Calculated properties

Crystal	Space group	System	Theory	Remark	Total energy with respect to the P4mm configuration with 54% unlike-atom pairs [meV per atom]
tetragonal TaNbSe	P4mm, no. 99	P4mm ordered phase, 27% dissimilar pairs	PET-MAD-S 1.6 (machine-learned potential)	doubtful: it includes the strain energy of another functional's geometry	4.670